Simulation summary

* amorphous InGaZnO₄ (a-InGaZnO₄), Zn atom (bonded to 5 O; 2.25 Å from the defect) at interstitial H (charge +1; as a hydroxyl; nearest metals Zn at 2.2 Å, Ga at 2.3 Å, In at 2.4 Å, In at 2.6 Å and Zn at 2.7 Å): r2SCAN meta-GGA (remark: not checked against measurements; a learned potential made the glass; without the cell's charged background, about 0.2 eV higher per unit of positive charge; with the core hole its sign may differ) Zn 1s XPS binding energy shift (initial-state approximation) referenced to the mean of all Zn sites in the defect-free film 0.42 eV, Zn 1s BE shift (initial state only, same atom, defective minus pristine) 0.45 eV